Computed values

DFT-PBEsol run on cesium zinc silver sulfide (CsZnAgS2) in Cmme finished: median optical transition energy = 5.502 eV
PET-OMAD-S (machine-learned potential) run on intermetallic MgTaRh2 in I4/mmm finished: shear modulus (VRH average) = 77.61 GPa, Hill-averaged Young's modulus = 205.7 GPa, C11 = 281.2 GPa, C12 = 128.5 GPa, C13 = 171.5 GPa, C33 = 261.2 GPa
DFT-PBEsol run on Mn3Fe2Pd2Ni3 in P4mm, Au substituting for Pd (next to 8 Fe and 4 Pd), 25% Au finished: a = 2.712 angstrom, unit-cell edge length c = 16.98 angstrom, average bond length at the dopant site (12 nearest neighbors) = 2.702 angstrom, relative variation of the volume per atom = 1.130 %
DFT (r2SCAN) run on CeNbO4 (cerium niobate) in C2/c, (010) surface, 5.6 Å slab (remark: doubtful: it includes the strain energy of another functional's geometry) finished: specific surface energy = 1.09 J/m²
SevenNet-0 (machine-learned potential) run on Ca3Mg2In2 in Immm, (100) surface, 9.3 Å film finished: specific surface energy = 0.44 J/m²
r2SCAN+D3(BJ) run on 6R-tantalum disulfide, germanium-on-sulfur substitution (Ge_{S}) (site 3 of 4), 1 in every 16 substituted finished: a = 3.310 angstrom, unit-cell edge length c = 36.04 angstrom, average bond length at the dopant site (3 nearest neighbors) = 2.834 angstrom, relative variation of the volume per atom = -1.118 %
hybrid DFT (HSE06) run on intermetallic Cs5CuBi2 in R-3m finished: heat of formation = -0.36 eV/atom
vdW-DF-C09 run on intermetallic PtNiCu6 in C2/m, neutral nickel antisite on the platinum site (Ni_{Pt}), 32-atom cell, chemical potentials of the pure elements (remark: doubtful: it includes the strain energy of another functional's geometry) finished: defect formation energy = 0.59 eV
DFT (r2SCAN) run on barium holmium palladium oxide (BaHo2PdO5) in P4/mbm finished: magnetic moment = 0.89 μB/atom
N12 run on intermetallic Sc5Ru4In(101) slab in P4/mmm, 9.4 Å slab finished: computed band gap = 0.00 eV
DFT-PBEsol run on platinum palladium silicide (Pt6Pd4Si5) in C2, cobalt-on-platinum substitution (Co_{Pt}) (site 5 of 6), 1 in every 12 substituted finished: substitution energy E_sub = 0.60 eV
DFT-PBEsol run on VCo3 in P63/mmc, (0001) surface, 6.0 Å film (remark: doubtful) finished: average nearest-neighbour interatomic distance = 2.410 angstrom, film thickness (nucleus to nucleus) = 3.960 angstrom, minimum nearest-neighbour distance = 2.380 angstrom